DFT results

Calculations on sulfur replacing oxygen paired with a zinc vacancy in ZnO (charge -1, spin 1/2, about Cs symmetry, nucleus: Zn with 3 O at 1.94 to 1.96 Å and 1 S at 2.31 Å, 2.31 Å from the atom with the most spin) with HSE06 (remark: this charge is never the stable one; the isotropic part lacks core polarization) yield a ⁶⁷Zn Fermi contact parameter a of -6.44 MHz and a ⁶⁷Zn dipolar hyperfine coupling T (A∥ = a_iso + 2T) of 2.33 MHz.